r2SCAN with HSE06 band edges run on rutile SnO2 (P42/mnm), Mn on Sn's site, in the growth that favours it most, with chemical potentials relative to the elements of -4.02 eV for Mn and -3.41 eV for Sn (remark: not checked against measurements) finished: formation energy with Fermi level at valence band top (charge 0) = 0.66 eV, formation energy with Fermi level at valence band top (charge -1) = 3.70 eV, formation energy with Fermi level in mid gap = 0.66 eV
r2SCAN with HSE06 band edges run on tetragonal GeSi3 (P-4m2, No. 115), fluorine interstitial (F_i), atomically ordered alloy, growth limit most favourable to defect formation, fluorine chemical potential of -4.24 eV measured from the element (remark: a lower state may be missing; not checked against measurements) finished: formation energy with Fermi level at valence band top (charge +1) = 1.86 eV, formation energy with Fermi level at valence band top (charge -1) = 3.02 eV, formation energy with Fermi level in mid gap = 2.33 eV
r2SCAN with HSE06 band edges run on sinoite (disilicon dinitride oxide), phosphorus atom occupying a silicon lattice site (PSi), at the chemical-potential limit giving the lowest formation energy, Δμ(P) = 0 eV, Δμ(Si) = -1.69 eV (elemental references) (remark: not checked against measurements) finished: formation energy with Fermi level at valence band top (charge +1) = -1.96 eV, formation energy with Fermi level at valence band top (charge 0) = 3.38 eV, formation energy with Fermi level at valence band top (charge -1) = 7.48 eV, formation energy with Fermi level in mid gap = 1.35 eV
r2SCAN with HSE06 band edges run on polar orthorhombic hafnium dioxide (Pca2_1, No. 29), nitrogen atom occupying an oxygen lattice site (NO), Wyckoff position 4a, coordinated by 3 Hf and 1 O at 2.21 Å on average, most favourable growth limit, μ_N − μ_N(element) = -1.03 eV and μ_O − μ_O(element) = -4.07 eV (remark: an unsure finite-size correction; not checked against measurements) finished: formation energy with Fermi level at valence band top (charge +5) = -3.03 eV
r2SCAN+rVV10 with HSE06 band edges run on romarchite (stannous oxide), vanadium atom occupying a tin lattice site, at the chemical-potential limit giving the lowest formation energy, Δμ(V) = -2.4 eV, Δμ(Sn) = 0 eV (elemental references) (remark: an unsure finite-size correction; not checked against measurements) finished: formation energy with Fermi level at valence band top (charge +1) = 1.67 eV, formation energy with Fermi level at valence band top (charge 0) = 1.81 eV, formation energy with Fermi level at valence band top (charge -1) = 2.88 eV, formation energy with Fermi level in mid gap = 1.80 eV
r2SCAN with HSE06 band edges run on B-tantalum(V) oxide, palladium interstitial (Pd_i), dopant-favourable growth limit, μ_Pd − μ_Pd(elemental) = 0 eV (remark: a lower state may be missing; not checked against measurements) finished: formation energy with Fermi level at valence band top (charge +3) = -4.89 eV, formation energy with Fermi level at valence band top (charge +2) = -2.76 eV, formation energy with Fermi level at valence band top (charge +1) = -0.09 eV, formation energy with Fermi level at valence band top (charge 0) = 2.75 eV, formation energy with Fermi level in mid gap = 1.98 eV
r2SCAN with HSE06 band edges run on cubic gallium(III) phosphide, nickel atom occupying a gallium lattice site (NiGa), at the chemical-potential limit giving the lowest formation energy, Δμ(Ni) = -0.66 eV, Δμ(Ga) = -0.74 eV (elemental references) (remark: not checked against measurements) finished: formation energy with Fermi level at valence band top (charge 0) = 1.63 eV, formation energy with Fermi level at valence band top (charge -1) = 2.29 eV, formation energy with Fermi level at valence band top (charge -2) = 3.91 eV, formation energy with Fermi level at valence band top (charge -3) = 6.14 eV, formation energy with Fermi level in mid gap = 1.16 eV
r2SCAN with HSE06 band edges run on c-elemental silicon, titanium interstitial (Ti_i), dopant-favourable growth limit, μ_Ti − μ_Ti(elemental) = -1.66 eV (remark: a lower state may be missing) finished: formation energy with Fermi level at valence band top (charge +2) = 2.01 eV, formation energy with Fermi level at valence band top (charge +1) = 2.17 eV, formation energy with Fermi level at valence band top (charge 0) = 3.08 eV, formation energy with Fermi level at valence band top (charge -1) = 4.30 eV, formation energy with Fermi level at valence band top (charge -2) = 5.94 eV, formation energy with Fermi level in mid gap = 2.74 eV
r2SCAN with HSE06 band edges run on rutile magnesium difluoride (P4_2/mnm, No. 136), carbon interstitial (C_i), dopant-favourable growth limit, μ_C − μ_C(elemental) = 0 eV (remark: a lower state may be missing; the guest may have taken a host atom's site; an unsure finite-size correction; not checked against measurements) finished: formation energy with Fermi level at valence band top (charge -3) = 33.37 eV
r2SCAN+rVV10 with HSE06 band edges run on γ-indium(II) selenide (R3m, No. 160), tungsten interstitial (W_i), dopant-favourable growth limit, μ_W − μ_W(elemental) = 0 eV (remark: a lower state may be missing; an unsure finite-size correction; not checked against measurements) finished: formation energy with Fermi level at valence band top (charge +3) = 3.02 eV
r2SCAN with HSE06 band edges run on CuAu-I GaAlAs2, molybdenum interstitial (Mo_i), atomically ordered alloy, growth limit most favourable to defect formation, molybdenum chemical potential of -0.13 eV measured from the element (remark: a lower state may be missing; the defect may not keep this charge in a larger cell; not checked against measurements) finished: formation energy with Fermi level at valence band top (charge -1) = 5.87 eV
r2SCAN with HSE06 band edges run on 4H-carborundum (P6_3mc, No. 186), iodine atom occupying a carbon lattice site (IC), Wyckoff 2b site with 4 Si neighbours, mean distance 1.88 Å, under the most favourable growth conditions, Δμ_I = -1.06 eV and Δμ_C = -0.59 eV relative to the elemental phases (remark: not converged with the cell's size; an unsure finite-size correction; not checked against measurements) finished: formation energy with Fermi level at valence band top (charge +3) = 5.00 eV